| formula | system | theory | remark | shortest bond length Mo-O [Å] | longest bond length Mo-O [Å] | shortest bond length Mo-Mo [Å] | longest bond length Mo-Mo [Å] | bond length Mo-O (to the adsorbate) [Å] |
|---|---|---|---|---|---|---|---|---|
| Mo(110), with half a layer of O in threefold hollows (2×1) | surface Mo atom (bonded to 2 O and 10 Mo, and to O of the adsorbate; 1.1 Å below the adsorbate-free surface's top heavy atom; one of 2 alike) beside intact adsorbed MoO2Cl2, coverage 0.89 per nm² | r2SCAN+rVV10 | partly dissociated, with a bond stretched by over 18% | 2.02 | 2.06 | 2.61 | 3.18 | 2.49 |